Computed values

| Compound | Symmetry | Method | Result |
|---|---|---|---|
| tetragonal CsNa2CuO2 | I4/mmm, no. 139 | r2SCAN+rVV10 | pressure dependence of the mean index of refraction d⟨n⟩/dP 10.15 10⁻³ per GPa; max. AOFM for longitudinal acoustic waves 13.71 10⁻¹⁵ s³/kg; maximum n⁷p²/(ρv) for Brillouin scattering 266.6 10⁻⁹ m² s/kg |
| monoclinic dicesium dimolybdate (Cs2Mo2O7) | P21/c, no. 14 | r2SCAN+rVV10 | pressure dependence of the mean index of refraction d⟨n⟩/dP 26.95 10⁻³ per GPa; stress-optical constant C_max 30.5 per TPa; max. AOFM for longitudinal acoustic waves 73.63 10⁻¹⁵ s³/kg; maximum n⁷p²/(ρv) for Brillouin scattering 600 10⁻⁹ m² s/kg |
| hexagonal Ca(OH)I | P63mc, no. 186 | r2SCAN+rVV10 | pressure dependence of the mean index of refraction d⟨n⟩/dP 12.84 10⁻³ per GPa; stress-optical constant C_max 2.38 per TPa; max. AOFM for longitudinal acoustic waves 5.20 10⁻¹⁵ s³/kg; maximum n⁷p²/(ρv) for Brillouin scattering 196.5 10⁻⁹ m² s/kg |
| tetragonal Cs2AuN3 | P4/mbm, no. 127 | r2SCAN+rVV10 | pressure dependence of the mean index of refraction d⟨n⟩/dP 41.74 10⁻³ per GPa; stress-optical constant C_max 19.76 per TPa; max. AOFM for longitudinal acoustic waves 60.79 10⁻¹⁵ s³/kg; maximum n⁷p²/(ρv) for Brillouin scattering 525 10⁻⁹ m² s/kg |
| rhombohedral YMg2SbO6 | R3, no. 146 | DFT (r2SCAN) | pressure dependence of the mean index of refraction d⟨n⟩/dP -0.53 10⁻³ per GPa; stress-optical constant C_max 3.92 per TPa; max. AOFM for longitudinal acoustic waves 0.45 10⁻¹⁵ s³/kg; maximum n⁷p²/(ρv) for Brillouin scattering 14.7 10⁻⁹ m² s/kg |
| Tl2SnO3 | Pnma | r2SCAN+rVV10 | pressure dependence of the mean index of refraction d⟨n⟩/dP 29.23 10⁻³ per GPa; stress-optical constant C_max 36.88 per TPa; max. AOFM for longitudinal acoustic waves 122.14 10⁻¹⁵ s³/kg; maximum n⁷p²/(ρv) for Brillouin scattering 2194 10⁻⁹ m² s/kg |
| NiAs-type baria | - | r2SCAN+rVV10 | pressure dependence of the mean index of refraction d⟨n⟩/dP 5.26 10⁻³ per GPa; stress-optical constant C_max 14.8 per TPa; max. AOFM for longitudinal acoustic waves 3.03 10⁻¹⁵ s³/kg; maximum n⁷p²/(ρv) for Brillouin scattering 117 10⁻⁹ m² s/kg |
| rhombohedral Cs4HgP2 | R-3m, no. 166 | r2SCAN+rVV10 | pressure dependence of the mean index of refraction d⟨n⟩/dP 37.99 10⁻³ per GPa; stress-optical constant C_max 38.8 per TPa; max. AOFM for longitudinal acoustic waves 38.17 10⁻¹⁵ s³/kg; maximum n⁷p²/(ρv) for Brillouin scattering 713.3 10⁻⁹ m² s/kg |
| rhombohedral CsBiS2 | R-3m, no. 166 | r2SCAN+rVV10 | pressure dependence of the mean index of refraction d⟨n⟩/dP 9.63 10⁻³ per GPa; stress-optical constant C_max 51.81 per TPa; max. AOFM for longitudinal acoustic waves 28.25 10⁻¹⁵ s³/kg; maximum n⁷p²/(ρv) for Brillouin scattering 800 10⁻⁹ m² s/kg |
| P2O5 | Fdd2 | r2SCAN+rVV10 | pressure dependence of the mean index of refraction d⟨n⟩/dP 10.75 10⁻³ per GPa; stress-optical constant C_max 3.75 per TPa; max. AOFM for longitudinal acoustic waves 4.94 10⁻¹⁵ s³/kg; maximum n⁷p²/(ρv) for Brillouin scattering 130 10⁻⁹ m² s/kg |
| rhombohedral LuMg2SbO6 | R3, no. 146 | DFT (r2SCAN) | pressure dependence of the mean index of refraction d⟨n⟩/dP -0.73 10⁻³ per GPa; stress-optical constant C_max 3.7 per TPa; max. AOFM for longitudinal acoustic waves 0.56 10⁻¹⁵ s³/kg; maximum n⁷p²/(ρv) for Brillouin scattering 7.8 10⁻⁹ m² s/kg |
| rhombohedral AuScS2 | R-3m, no. 166 | DFT (r2SCAN) | pressure dependence of the mean index of refraction d⟨n⟩/dP 21.66 10⁻³ per GPa; stress-optical constant C_max 68.97 per TPa; max. AOFM for longitudinal acoustic waves 32.72 10⁻¹⁵ s³/kg; maximum n⁷p²/(ρv) for Brillouin scattering 1164.7 10⁻⁹ m² s/kg |
| KNaSb2S4 | C2 | DFT (r2SCAN) | pressure dependence of the mean index of refraction d⟨n⟩/dP 77.65 10⁻³ per GPa; stress-optical constant C_max 118.47 per TPa; max. AOFM for longitudinal acoustic waves 289.83 10⁻¹⁵ s³/kg; maximum n⁷p²/(ρv) for Brillouin scattering 4735.8 10⁻⁹ m² s/kg |
| ferroelectric orthorhombic zirconium(IV) oxide | - | r2SCAN+rVV10 | pressure dependence of the mean index of refraction d⟨n⟩/dP 0.38 10⁻³ per GPa; stress-optical constant C_max 4.8 per TPa; max. AOFM for longitudinal acoustic waves 1.01 10⁻¹⁵ s³/kg; maximum n⁷p²/(ρv) for Brillouin scattering 144.4 10⁻⁹ m² s/kg |
| tetragonal aurous sulfate (Au2SO4) | I41/a, no. 88 | r2SCAN+rVV10 | pressure dependence of the mean index of refraction d⟨n⟩/dP 31.86 10⁻³ per GPa; stress-optical constant C_max 74.3 per TPa; max. AOFM for longitudinal acoustic waves 107.48 10⁻¹⁵ s³/kg; maximum n⁷p²/(ρv) for Brillouin scattering 611.4 10⁻⁹ m² s/kg |
| TlZnMoO4(OH) | P21 | r2SCAN+rVV10 | pressure dependence of the mean index of refraction d⟨n⟩/dP 29.16 10⁻³ per GPa; stress-optical constant C_max 30.1 per TPa; max. AOFM for longitudinal acoustic waves 60.1 10⁻¹⁵ s³/kg; maximum n⁷p²/(ρv) for Brillouin scattering 786.6 10⁻⁹ m² s/kg |
| CsGaSe2-mC16 | C2/c | r2SCAN+rVV10 | pressure dependence of the mean index of refraction d⟨n⟩/dP 59.30 10⁻³ per GPa; max. AOFM for longitudinal acoustic waves 130.22 10⁻¹⁵ s³/kg; maximum n⁷p²/(ρv) for Brillouin scattering 926.7 10⁻⁹ m² s/kg |
| tetragonal LiAgBr2 | P-4m2, no. 115 | r2SCAN+rVV10 | pressure dependence of the mean index of refraction d⟨n⟩/dP 18.62 10⁻³ per GPa; stress-optical constant C_max 96.7 per TPa; max. AOFM for longitudinal acoustic waves 22.23 10⁻¹⁵ s³/kg; maximum n⁷p²/(ρv) for Brillouin scattering 433.3 10⁻⁹ m² s/kg |
| chalcopyrite-type CuPN2 | - | r2SCAN+rVV10 | pressure dependence of the mean index of refraction d⟨n⟩/dP -0.17 10⁻³ per GPa; stress-optical constant C_max 4.9 per TPa; max. AOFM for longitudinal acoustic waves 1.00 10⁻¹⁵ s³/kg; maximum n⁷p²/(ρv) for Brillouin scattering 51.3 10⁻⁹ m² s/kg |
| orthorhombic SrBiO2Br | Cmcm, no. 63 | r2SCAN+rVV10 | pressure dependence of the mean index of refraction d⟨n⟩/dP 16.68 10⁻³ per GPa; stress-optical constant C_max 8.4 per TPa; max. AOFM for longitudinal acoustic waves 22 10⁻¹⁵ s³/kg; maximum n⁷p²/(ρv) for Brillouin scattering 340.7 10⁻⁹ m² s/kg |
| rhombohedral RaSn(BO3)2 | R-3, no. 148 | r2SCAN+rVV10 | pressure dependence of the mean index of refraction d⟨n⟩/dP 2.59 10⁻³ per GPa; stress-optical constant C_max 8.4 per TPa; max. AOFM for longitudinal acoustic waves 0.96 10⁻¹⁵ s³/kg; maximum n⁷p²/(ρv) for Brillouin scattering 29.3 10⁻⁹ m² s/kg |
| tetragonal CsCuMoS4 | I-4, no. 82 | r2SCAN+rVV10 | pressure dependence of the mean index of refraction d⟨n⟩/dP 80.89 10⁻³ per GPa; stress-optical constant C_max 90.29 per TPa; max. AOFM for longitudinal acoustic waves 321.6 10⁻¹⁵ s³/kg; maximum n⁷p²/(ρv) for Brillouin scattering 2709.5 10⁻⁹ m² s/kg |
| cubic cesium calcium tribromide | - | r2SCAN+rVV10 | pressure dependence of the mean index of refraction d⟨n⟩/dP 20.32 10⁻³ per GPa; stress-optical constant C_max 2.9 per TPa; max. AOFM for longitudinal acoustic waves 8.94 10⁻¹⁵ s³/kg; maximum n⁷p²/(ρv) for Brillouin scattering 153.2 10⁻⁹ m² s/kg |
| Li2PdH4 | I4/mmm | r2SCAN+rVV10 | pressure dependence of the mean index of refraction d⟨n⟩/dP 26.69 10⁻³ per GPa; stress-optical constant C_max 68 per TPa; max. AOFM for longitudinal acoustic waves 35.83 10⁻¹⁵ s³/kg; maximum n⁷p²/(ρv) for Brillouin scattering 677.6 10⁻⁹ m² s/kg |